DFT results

## benzaldehyde adsorbed on amorphous Si2N2O with 1.7 NH2, 3.4 OH and 3.4 NH per nm², coverage 0.85 per nm², intact
r²SCAN+rVV10 results
remark: not checked against measurements; one small patch, and a learned potential made the glass; the surface is metastable, as it has a lower form
adsorption energy, negative when adsorption is favourable: -0.91 eV